compound & symmetry & case & functional & ΔHf [eV per atom] & lab value \\
\hline
cubic perovskite PbZrO3 & - & - & DFT-r2SCAN & -2.65 & - \\
Zn7Mo6O24 & P-1 & - & r²SCANh & -1.89 & - \\
ZrTiAs & I4/mmm & - & r²SCAN+rVV10 & -1.13 & - \\
VGa & P4/mmm & - & DFT-r2SCAN & -0.30 & - \\
MgHg4Te5 & I-4m2 & - & DFT-HSE06 & -0.43 & - \\
Sc15GaTa16O64 & C2 & - & DFT-r2SCAN & -3.43 & - \\
TbRhCd2 & Cmcm & - & r²SCAN+rVV10 & -0.52 & - \\
2H-LiTaS2 & - & - & DFT-r2SCAN & -1.45 & - \\
Cs2Se3 & Cmc21 & - & r²SCAN+rVV10 & -1.01 & - \\
kononovite (NaMg(SO4)F) & - & - & DFT-r2SCAN & -2.40 & - \\
Sm2Au2Cd & P4/mbm & - & r²SCAN+rVV10 & -0.80 & - \\
Hg2Ru2O7 & Fd-3m & - & r²SCAN+rVV10 & -0.91 & - \\
Sc3AlSi2 & Immm & - & DFT-r2SCAN & -0.72 & - \\
Ca16CoSi7O32 & P1 & - & DFT-r2SCAN & -3.19 & - \\
HfZr9In2 & P4/mmm & - & r²SCAN+rVV10 & -0.18 & - \\
Li4SiS4 & Cmcm & - & r²SCAN+rVV10 & -1.31 & - \\
Pb8Zr7WO24 & Pm-3m & - & r²SCANh & -2.52 & - \\
Mo26Ga & Im-3m & without spin polarization & DFT-r2SCAN & -0.01 & - \\
Cu16NiGa15Se24S8 & P1 & - & DFT-r2SCAN & -0.58 & - \\
chalcopyrite MgSnSb2 & - & without spin polarization & r²SCAN+rVV10 & -0.19 & - \\
Co2Nb4Se13 & C2/m & - & r²SCAN+rVV10 & -0.71 & - \\
CaLa2Bi2 & P4/mbm & - & DFT-r2SCAN & -1.08 & - \\
Zr3GaC2 & P63/mmc & - & DFT-r2SCAN & -0.92 & - \\
Mg3V2O8 & C2/m & - & DFT-r2SCAN & -2.84 & - \\
rocksalt LaS & Fm-3m & - & r²SCAN+rVV10 & -2.47 & formation enthalpy -456 kJ/mol (298 K) \\
perovskite KUO3 & - & - & DFT-r2SCAN & -3.20 & formation enthalpy -1522.9 kJ/mol, or -3.1568 eV/atom (powder, 298.15 K, solution calorimetry) \\
Tb2MgPt2 & P4/mbm & - & DFT-r2SCAN & -1.14 & - \\
Mn2HfSe6 & P-3m1 & - & r²SCAN+rVV10 & -0.96 & - \\
Y6Te2S3 & C2/m & - & DFT-r2SCAN & -1.75 & - \\
Hg3In2Te6 & C2 & - & r²SCAN+rVV10 & -0.30 & - \\
Mo2RuB2 & P4/mnc & - & DFT-r2SCAN & -0.39 & - \\
Nd3BiO6 & Ia-3 & - & DFT-r2SCAN & -3.03 & - \\